DFT results

Formula & Case & Method & Remark & Core-level Mo 3d5/2 binding energy (from the Fermi level, calibrated to one measured line) [eV] & Core-level Mo 3d5/2 binding-energy shift (relative to the substrate's own line) [eV] \\
\hline
bare Mo(110) & surface Mo atom (bonded to 10 Mo, and to C of the adsorbate; level with the adsorbate-free surface's top heavy atom; one of 4 alike) beside reacted CF2 (split into CF (on Mo) and F (on Mo)), coverage 0.89 per nm² & PBEsol ΔSCF on r2SCAN+rVV10 geometries & its lab check passed, but had no case like this; other products may be lower & 227.71 & -0.19 \\